{"formula": "orthorhombic BGa₃Ti₂", "sg": "Imm2", "xc": "r2SCAN", "energy of formation [eV/atom]": -0.23}
{"formula": "tetragonal AuLaO", "sg": "P4/nmm", "xc": "vdW-DF", "energy of formation [eV/atom]": -2.40}
{"formula": "tetragonal Rh₆VW", "sg": "P4/mmm", "xc": "r2SCAN+SOC", "energy of formation [eV/atom]": -0.33}
{"formula": "rhombohedral LuO₂Rb", "sg": "R3̄m", "xc": "r2SCAN", "energy of formation [eV/atom]": -2.71}
{"formula": "tetragonal Al₂ZnZr", "sg": "P4/mmm", "xc": "SCAN+rVV10", "energy of formation [eV/atom]": -0.53}
{"formula": "rhombohedral Al₇As₃P₂Sb₂", "sg": "R3m", "xc": "PBEsol", "energy of formation [eV/atom]": -0.34}
{"formula": "Cs4Ca4SbPAs2", "sg": "I4mm", "xc": "PET-MAD-S 1.6 (machine-learned potential)", "energy of formation [eV/atom]": -1.03}
{"formula": "rhombohedral AuCuO₆V₂", "sg": "R3", "xc": "PBEsol", "remark": "doubtful: it relaxed to a cell whose proportions differ from the given one's by over 8%", "energy of formation [eV/atom]": -1.55}
{"formula": "trigonal Mo₂S₅SeTa", "sg": "P3m1", "xc": "PBEsol", "remark": "doubtful: it includes the strain energy of another functional's geometry", "energy of formation [eV/atom]": -0.98}
{"formula": "tetragonal Na₂Rb₂SeTe", "sg": "P4mm", "xc": "WC", "remark": "doubtful: it includes the strain energy of another functional's geometry", "energy of formation [eV/atom]": -1.03}
{"formula": "LaIrRh", "sg": "Imma", "xc": "r2SCAN+rVV10", "energy of formation [eV/atom]": -0.75}
{"formula": "tetragonal P₂Si₂TaV", "sg": "P4mm", "xc": "AM05", "energy of formation [eV/atom]": -0.68}
{"formula": "monoclinic Bi₄ClI₃S₄", "sg": "Cm", "xc": "rVV10", "energy of formation [eV/atom]": -0.68}
{"formula": "Ga2Al5P4As3", "sg": "R3m", "xc": "rev-vdW-DF2", "remark": "doubtful: it includes the strain energy of another functional's geometry", "energy of formation [eV/atom]": -0.52}
{"formula": "cubic AlCaF₆", "sg": "Fm3̄m", "xc": "TPSS", "energy of formation [eV/atom]": -3.20}
{"formula": "orthorhombic MgPSbSn", "sg": "I2₁2₁2₁", "xc": "PET-OMAD-S (machine-learned potential)", "energy of formation [eV/atom]": -0.16}
{"formula": "monoclinic AlGaInP₄Sb", "sg": "Pm", "xc": "optPBE-vdW", "energy of formation [eV/atom]": -0.17}
{"formula": "orthorhombic Cd₃STe₂", "sg": "Imm2", "xc": "r2SCAN", "energy of formation [eV/atom]": -0.63}
{"formula": "monoclinic Ag₂BaSeSiTe₃", "sg": "Cm", "xc": "r2SCAN+D3(BJ)", "remark": "doubtful: it includes the strain energy of another functional's geometry", "energy of formation [eV/atom]": -0.67}
{"formula": "Au2In", "sg": "Fd-3m", "xc": "MS-PBEl", "energy of formation [eV/atom]": -0.08}
{"formula": "rhombohedral AlI₆In₂Rb", "sg": "R3", "xc": "r2SCAN", "energy of formation [eV/atom]": -0.93}
{"formula": "hexagonal NiSbY", "sg": "P6₃/mmc", "xc": "TPSS", "energy of formation [eV/atom]": -0.83}
{"formula": "cubic Ga₂Mg₆N", "sg": "Fm3̄m", "xc": "r2SCAN", "energy of formation [eV/atom]": -0.32}
{"formula": "B4PAs2Sb", "sg": "R3m", "xc": "PBEsol", "energy of formation [eV/atom]": 0.05}
{"formula": "Pt2Cu3", "sg": "C2/m", "xc": "r2SCAN+rVV10", "energy of formation [eV/atom]": -0.13}
{"formula": "hexagonal H₃PdRb", "sg": "P6₃/mmc", "xc": "LDA", "energy of formation [eV/atom]": -0.41}
{"formula": "tetragonal AgAl₂NaS₄", "sg": "I4̄", "xc": "LDA", "energy of formation [eV/atom]": -1.06}
{"formula": "tetragonal Al₄Ba₂Eu₂Ga₃In", "sg": "I4mm", "xc": "HSE06", "energy of formation [eV/atom]": -0.43}
{"formula": "tetragonal Al₂Cu₂HfZn₂Zr", "sg": "P4̄m2", "xc": "PET-OMAD-S (machine-learned potential)", "energy of formation [eV/atom]": -0.25}
{"formula": "cinnabar (HgS)", "sg": "P3221", "xc": "r2SCAN+D3(BJ)", "remark": "doubtful", "energy of formation [eV/atom]": -0.27, "expt.": "formation enthalpy -57.3 kJ/mol (cinnabar, 298 K)"}
{"formula": "TiSnO4", "sg": "I-4m2", "xc": "RPA@r2SCAN", "energy of formation [eV/atom]": -2.48}
{"formula": "orthorhombic AsN₃Nb₃Ta", "sg": "Pmm2", "xc": "PBEsol", "energy of formation [eV/atom]": -0.92}